First-principles data

Q: What does r2SCAN meta-GGA give for Hf26 N35 (C2/m, monoclinic)?
A: The formation energy is -1.82 eV per atom.

Q: What does r2SCAN+rVV10 give for Li1 Na1 Nb2 Te4 (P-3m1, trigonal)?
A: The formation energy is -0.78 eV per atom.

Q: What does r2SCAN meta-GGA give for As2 O6 Pb1 (P-31m, trigonal)?
A: The magnetic moment is 0.00 μB per atom.

Q: What does r2SCAN meta-GGA give for a Hf1 O10 Sn4(001) slab (Pmma, orthorhombic)?
A: The surface energy is 1.33 J/m².

Q: What does r2SCAN meta-GGA give for Cu1 Pd1 Sc3 (P4/nmm, tetragonal)?
A: The formation energy is -0.45 eV per atom.

Q: What does HSE06 hybrid DFT give for Be2 Mg1 S3 (Cc, monoclinic)?
A: The computed least direct gap is 4.36 eV, the density is 2.29 g/cm³ and the energy above competing phases is 64 meV/atom.

Task: estimate the r2SCAN+rVV10 result for Ba2SrAgAsTe2 (P63/mmc).
Answer: volume 34.2 Å³ per atom

Task: estimate the the study of adsorption in BEEF-vdW (on RPBE's structures) result for the (100) surface of PtSbTe (P213) (slab: large).
Answer: spread of the adsorption energy of H over BEEF-vdW's ensemble 0.08 eV, spread of the adsorption energy of CO over BEEF-vdW's ensemble 0.13 eV and spread of the adsorption energy of H less that of CO over BEEF-vdW's ensemble 0.09 eV

Task: estimate the r2SCAN+rVV10 result for Br39 Cs36 Tl1 (Pmm2, orthorhombic).
Answer: magnetic moment 0.00 μB per atom

Q: What does HSE06 hybrid DFT give for Cl38 F1 H1 K8 Sn7 Sr9 (P1, triclinic)?
A: The computed band gap is 3.92 eV.

Task: estimate the r2SCAN meta-GGA result for Os1 Ru3 Si4 (Im-3m, cubic).
Answer: density 10.11 g/cm³, energy above competing phases 22 meV/atom, cohesive energy 6.28 eV/atom and states at Fermi level 0.12 per eV per atom

Task: estimate the r2SCAN meta-GGA result for C1 O2 Sc2 Ti1 (P63/mmc, hexagonal).
Answer: formation energy -2.25 eV per atom

Q: What does r2SCAN+U give for Ba3 Fe1 O12 W2 (C2/c, monoclinic) (element: O)?
A: The energy of a vacancy of O in a face is 0.53 eV.

Q: What does r2SCAN+rVV10 give for a wurtzite AlP(10-10) slab (P63mc, hexagonal)?
A: The ionization energy is 5.91 eV.

Q: What does r2SCAN meta-GGA give for Al2 Cu1 La2 Nd1 O9 (P-3c1, trigonal)?
A: The density is 6.84 g/cm³ and the energy above competing phases is 37 meV/atom.

Task: estimate the r2SCAN meta-GGA result for an Al1 Ba2 Nb1 O6(11-20) slab (P63/mmc, hexagonal).
Answer: surface energy 1.29 J/m²

Q: What does r2SCAN0 give for Ba1 Li2 S4 Si1 (I-42m, tetragonal)?
A: The magnetic moment is 0.00 μB per atom.

Task: estimate the r2SCAN meta-GGA result for Ac1 Au1 Pd4 (Cmmm, orthorhombic).
Answer: shear modulus 45 GPa and Young's modulus 122 GPa

Q: What does r2SCAN meta-GGA give for B4 Co1 Fe3 (Pmm2, orthorhombic)?
A: The volume is 7.9 Å³ per atom.

Task: estimate the r2SCAN meta-GGA result for N1 Ti6 (P-31m, trigonal).
Answer: volume 15.4 Å³ per atom

Task: estimate the r2SCAN meta-GGA result for θ-TaN (P-6m2) (no spin).
Answer: density 15.03 g/cm³, cohesive energy 7.67 eV/atom and states at Fermi level 0.027 per eV per atom
When TaN (hexagonal, P-62m) is measured, the density is 14.1 g/cm³ (directly measured, not X-ray density) and the cohesive energy is 7.8 eV per atom (atomization enthalpy at 298 K, thermochemical cycle).

Q: What does r2SCAN+U give for ScMoO4 (Pbcn)?
A: The bulk modulus is 184 GPa.

Task: estimate the r2SCAN+rVV10 result for Ag1 As1 Ca4 Se2 (I4/mmm, tetragonal).
Answer: magnetic moment 0.00 μB per atom

Task: estimate the r2SCAN+rVV10 result for Ti5Fe2Ru8Sn2Si3 (I4/mmm).
Answer: formation energy -0.73 eV per atom